- Hg3CdS2Se2 (space group P3m1, #156), under 8 GPa pressure: RPBE volume 26.2 Å³/atom
- YHfZr3AlN2 (space group P3m1), at 15 GPa: optB88-vdW density of states at the Fermi level 0.515 states/eV per atom
- SnSrK2Cl6 (space group P4/mmm, #123): DFT (LDA) mean electron mass 0.28 m_e
- rock-salt SnP (space group Fm-3m): DFT-PBE energy of formation -0.03 eV/atom
- AgSc2GeN4 (space group P-6m2, #187), +1.5% shear, axes [0001] and [11-20]: SevenNet-0 (machine-learned potential) energy relative to the unstrained cell 0.488 meV/atom, shear stress 0.781 GPa
- rocksalt sodium hydride: DFT (LDA) mean electronic relative permittivity 3.341
- PbSnGe2Si16 (space group Pm, #6), +4.5% (001) biaxial strain, out-of-plane dimension fixed: PW91 computed band gap 0.00 eV
- ordered Ge0.625Si0.375 (space group Pmm2, #25): DFT-r2SCAN longest distance from Ge to its first shell of neighbours 2.450 Å
- FeBi2LaO6 (space group R3, #146): DFT-PBEsol largest spin moment on one atom 3.923 μB
- Au2NaClBr2 (space group P3m1): DFT-PBE lowest optical phonon at the zone centre (negative if imaginary) -76.98 cm⁻¹
- InAl2N3 (space group Immm, #71): SevenNet-0+D3(BJ) (machine-learned potential) lowest optical phonon at the zone centre (negative if imaginary) -234.8 cm⁻¹
- Hg2MnS3 (space group I-4m2, #119): optB86b-vdW (remark: doubtful: it includes the strain energy of another functional's geometry) energy of formation -0.32 eV/atom
- Zr3La4O12 (space group R-3, #148), biaxially strained by +1% in the (0001) plane: MACE-MPA-0 (machine-learned potential) energy relative to the unstrained cell 2.701 meV/atom, mean in-plane stress, positive in tension 3.062 GPa
- SnTiS2Se2 (space group P3m1, #156): vdW-DF2 density of states within about 0.2 eV of the Fermi level 0.095 states/eV per atom
- Ni2MnSi (space group P4_2/mmc, #131): PW91 (remark: not the ground state; doubtful: it includes the strain energy of another functional's geometry) energy relative to the Fm-3m order 87.33 meV/atom
- Sc2MgGeO6 (space group P2_1/c, #14), under 10 GPa pressure: DFT-r2SCAN volume 9.5 Å³/atom